1. GaN: GaN with 1 C and 3 F added, in charge state −1, structure 139cd3: r2SCAN relative energy (starting structure = 0) -2.64 eV
2. MoS2: monolayer MoS2 with 2 Mo and 1 Pd added, structure b6acae: PBEsol relative energy (starting structure = 0) -0.39 eV
3. Si: the Si(001) surface with 2 F and 2 O added, structure 9c992d: r2SCAN relative energy (starting structure = 0) -1.37 eV
4. HfO2: polar orthorhombic HfO2 with 1 O and 2 Ti added, and 2 Hf removed, in charge state −2, structure a0e79b: PBEsol relative energy (starting structure = 0) -0.23 eV